Relaxed structures from a DFT study of Al on La's site next to N on O's site in La2O3 (P-3m1); at a 4-fold site of O

They can include metastable forms, forms that only their symmetry keeps from distorting, and reference structures, such as a clean host or a free molecule. Many lattices were held, and may come from another functional. Learned potentials proposed many of the starting structures, and made any amorphous part.

A supercell with the defect (1 Al, 27 La, 1 N and 41 O atoms, charge -1), relaxed in r2SCAN:
70
Lattice="9.8381 -3.408 0 1.9676 -10.224 -6.127 -1.9676 10.224 -6.127" pbc="T T T"
La 1.937 -1.133 -10.79
La 7.858 -4.555 -10.718
La 5.926 -1.168 -10.75
O 3.905 -2.285 -10.069
O 1.966 1.136 -10.131
O 5.94 1.162 -10.084
O 9.846 -5.735 -10.011
O 7.94 -2.28 -10.031
O 9.814 -8.035 -8.258
O 3.949 -4.553 -8.332
O 1.942 -1.127 -8.291
O 5.918 -1.146 -8.299
O 0.018 2.31 -8.279
O 3.929 2.279 -8.313
O 7.891 2.348 -8.305
O 7.798 -4.595 -8.223
La 2.029 -5.795 -7.68
La 9.813 -5.73 -7.653
La 3.935 -2.276 -7.675
La 7.89 -2.296 -7.655
La 1.961 1.147 -7.685
La 5.933 1.151 -7.683
La 0.012 4.598 -7.656
La 3.939 4.59 -7.673
La 7.768 -9.138 -7.636
La 5.795 -5.831 -7.641
O 7.73 -6.931 -6.21
O 9.803 -3.426 -6.189
O 3.974 -0.01 -6.184
O 2.009 3.483 -6.18
O -0.015 7.033 -6.234
O 9.934 -10.298 -6.122
O 1.979 -3.361 -6.106
O 7.818 0.074 -6.123
O 5.883 3.412 -6.123
O 6.199 -10.396 -6.032
O 3.973 -6.493 -5.967
O 5.851 -3.355 -6.042
O 7.63 6.559 -5.987
O 3.933 6.743 -6.006
La 1.953 -1.151 -4.765
La 3.952 2.278 -4.764
La 5.895 -7.953 -4.663
La 1.99 -7.939 -4.691
La 7.847 -4.508 -4.659
La -0.014 2.316 -4.683
La 9.862 -7.957 -4.625
La 3.945 -4.51 -4.615
La 5.889 -1.135 -4.636
La 7.824 2.263 -4.596
La 2.02 5.689 -4.638
O 1.986 1.136 -4.225
O 9.857 -5.654 -4.015
O 7.894 -2.238 -4.021
O -0.014 4.58 -4.032
O 1.944 -5.673 -3.927
O 5.94 -5.675 -3.944
O 3.867 -2.162 -3.919
O 5.837 1.172 -3.929
O 3.901 4.425 -3.907
Al 1.923 1.162 -2.39
O 7.884 -4.514 -2.241
O 5.963 -1.164 -2.194
O 1.954 -0.645 -2.175
N 0.331 2.108 -2.187
O 3.938 -4.455 -2.147
O 3.524 1.986 -2.141
La 8.045 -2.257 -1.553
La 9.879 -5.546 -1.537
La 3.897 -2.117 -1.522

A supercell with the defect (1 Al, 27 La, 1 N and 41 O atoms, charge -1), relaxed in HSE06:
70
Lattice="9.8381 -3.408 0 1.9676 -10.224 -6.127 -1.9676 10.224 -6.127" pbc="T T T"
La 1.92 -1.146 -10.776
La 7.854 -4.559 -10.715
La 5.924 -1.177 -10.741
O 3.901 -2.277 -10.064
O 1.968 1.135 -10.14
O 5.946 1.158 -10.081
O 9.841 -5.747 -10.005
O 7.947 -2.285 -10.025
O 9.81 -8.043 -8.251
O 3.95 -4.544 -8.331
O 5.921 -1.152 -8.302
O 1.933 -1.127 -8.295
O 0.019 2.315 -8.272
O 3.929 2.277 -8.318
O 7.892 2.343 -8.302
O 7.793 -4.598 -8.225
La 2.035 -5.796 -7.687
La 9.806 -5.732 -7.66
La 3.932 -2.265 -7.682
La 7.894 -2.307 -7.663
La 1.965 1.143 -7.698
La 5.933 1.144 -7.685
La 0.021 4.605 -7.662
La 3.931 4.589 -7.676
La 7.755 -9.146 -7.642
La 5.788 -5.841 -7.646
O -0.011 7.087 -6.262
O 7.691 -6.955 -6.223
O 9.786 -3.44 -6.2
O 3.97 -0.011 -6.205
O 2.017 3.506 -6.189
O 6.24 -10.412 -6.06
O 9.978 -10.322 -6.111
O 1.972 -3.342 -6.096
O 7.807 0.083 -6.108
O 5.863 3.393 -6.112
O 3.971 -6.459 -5.983
O 5.854 -3.34 -6.017
O 7.618 6.524 -5.997
O 3.932 6.72 -5.968
La 1.943 -1.155 -4.762
La 3.951 2.278 -4.76
La 1.981 -7.926 -4.665
La -0.019 2.326 -4.68
La 9.867 -7.957 -4.603
La 5.906 -7.946 -4.643
La 3.951 -4.503 -4.612
La 7.842 -4.496 -4.641
La 5.89 -1.143 -4.625
La 7.808 2.247 -4.573
La 2.035 5.69 -4.621
O 1.976 1.139 -4.256
O 9.844 -5.659 -4.015
O 7.901 -2.236 -4.019
O -0.015 4.59 -4.038
O 1.949 -5.666 -3.915
O 5.938 -5.676 -3.939
O 3.863 -2.154 -3.921
O 5.828 1.167 -3.922
O 3.898 4.419 -3.899
Al 1.913 1.166 -2.419
O 7.875 -4.509 -2.24
O 3.94 -4.449 -2.152
O 5.973 -1.172 -2.198
O 1.943 -0.643 -2.208
O 3.517 1.985 -2.166
N 0.327 2.116 -2.212
La 8.057 -2.255 -1.563
La 9.876 -5.543 -1.54
La 3.888 -2.105 -1.534

A supercell with the defect (1 Al, 27 La, 1 N and 41 O atoms, charge -1), relaxed in PBEsol:
70
Lattice="9.8381 -3.408 0 1.9676 -10.224 -6.127 -1.9676 10.224 -6.127" pbc="T T T"
La 1.915 -1.149 -10.771
La 7.852 -4.56 -10.719
La 5.925 -1.181 -10.744
O 3.9 -2.273 -10.058
O 1.97 1.132 -10.127
O 5.943 1.154 -10.077
O 9.839 -5.746 -10
O 7.95 -2.286 -10.024
O 9.807 -8.042 -8.255
O 3.954 -4.543 -8.329
O 5.925 -1.156 -8.303
O 1.931 -1.132 -8.291
O 0.021 2.317 -8.272
O 3.931 2.278 -8.317
O 7.893 2.339 -8.306
O 7.79 -4.601 -8.232
La 2.032 -5.787 -7.686
La 9.799 -5.732 -7.655
La 3.933 -2.262 -7.68
La 7.898 -2.311 -7.663
La 1.967 1.14 -7.694
La 5.933 1.139 -7.682
La 0.026 4.609 -7.659
La 3.93 4.588 -7.674
La 7.752 -9.144 -7.642
La 5.79 -5.847 -7.648
O -0.014 7.097 -6.268
O 7.681 -6.961 -6.229
O 9.774 -3.447 -6.207
O 3.976 -0.013 -6.217
O 2.02 3.518 -6.193
O 6.244 -10.416 -6.066
O 9.986 -10.322 -6.105
O 1.969 -3.351 -6.089
O 7.809 0.086 -6.097
O 5.863 3.391 -6.107
O 3.971 -6.465 -5.978
O 5.863 -3.338 -6.002
O 7.627 6.514 -5.998
O 3.934 6.721 -5.952
La 1.94 -1.161 -4.769
La 3.954 2.279 -4.768
La 1.983 -7.922 -4.659
La -0.023 2.334 -4.688
La 9.869 -7.96 -4.602
La 5.908 -7.944 -4.638
La 3.953 -4.501 -4.615
La 7.84 -4.492 -4.641
La 5.893 -1.144 -4.628
La 7.804 2.246 -4.574
La 2.039 5.691 -4.62
O 1.973 1.139 -4.276
O 9.84 -5.662 -4.016
O 7.905 -2.233 -4.01
O -0.013 4.593 -4.029
O 1.953 -5.664 -3.908
O 5.937 -5.678 -3.934
O 3.864 -2.154 -3.926
O 5.828 1.164 -3.922
O 3.898 4.42 -3.9
Al 1.913 1.166 -2.426
O 7.875 -4.505 -2.239
O 3.944 -4.444 -2.155
O 5.972 -1.173 -2.201
O 1.942 -0.657 -2.224
O 3.529 1.989 -2.179
N 0.318 2.125 -2.222
La 8.054 -2.251 -1.563
La 9.877 -5.545 -1.541
La 3.882 -2.101 -1.537

A supercell with the defect (1 Al, 27 La, 1 N and 41 O atoms, charge -1), relaxed in RPBE:
70
Lattice="9.8381 -3.408 0 1.9676 -10.224 -6.127 -1.9676 10.224 -6.127" pbc="T T T"
La 5.924 -1.169 -10.754
La 1.937 -1.132 -10.798
La 7.86 -4.552 -10.724
O 3.904 -2.286 -10.071
O 1.967 1.135 -10.143
O 5.941 1.161 -10.091
O 9.845 -5.737 -10.018
O 7.942 -2.277 -10.038
O 9.815 -8.034 -8.256
O 3.951 -4.551 -8.324
O 1.942 -1.125 -8.294
O 5.919 -1.147 -8.301
O 0.021 2.311 -8.28
O 3.929 2.277 -8.317
O 7.891 2.346 -8.303
O 7.799 -4.591 -8.226
La 2.027 -5.793 -7.679
La 9.812 -5.729 -7.656
La 3.934 -2.272 -7.676
La 7.894 -2.294 -7.658
La 1.962 1.147 -7.689
La 5.932 1.149 -7.685
La 0.014 4.598 -7.658
La 3.938 4.587 -7.675
La 7.772 -9.139 -7.633
La 5.801 -5.829 -7.639
O 7.734 -6.928 -6.213
O 9.8 -3.428 -6.189
O 3.978 -0.01 -6.187
O 2.012 3.488 -6.181
O -0.014 7.03 -6.238
O 9.935 -10.295 -6.127
O 1.977 -3.355 -6.105
O 7.819 0.073 -6.12
O 5.881 3.405 -6.122
O 6.192 -10.397 -6.033
O 3.974 -6.506 -5.965
O 5.855 -3.35 -6.036
O 7.641 6.564 -5.988
O 3.932 6.738 -6.002
La 1.951 -1.154 -4.763
La 3.956 2.278 -4.764
La 5.894 -7.955 -4.671
La 1.994 -7.939 -4.701
La 7.849 -4.506 -4.657
La -0.013 2.317 -4.677
La 9.863 -7.956 -4.627
La 3.947 -4.511 -4.62
La 5.889 -1.138 -4.636
La 7.824 2.26 -4.597
La 2.024 5.688 -4.637
O 1.987 1.137 -4.226
O 9.856 -5.654 -4.012
O 7.898 -2.236 -4.016
O -0.012 4.581 -4.031
O 1.945 -5.672 -3.932
O 5.942 -5.676 -3.949
O 3.866 -2.163 -3.919
O 5.837 1.17 -3.925
O 3.905 4.424 -3.905
Al 1.919 1.166 -2.37
O 3.94 -4.456 -2.151
O 7.882 -4.514 -2.234
O 5.965 -1.167 -2.188
O 1.951 -0.655 -2.159
N 0.321 2.117 -2.174
O 3.532 1.994 -2.117
La 8.046 -2.255 -1.55
La 9.879 -5.55 -1.534
La 3.896 -2.119 -1.521
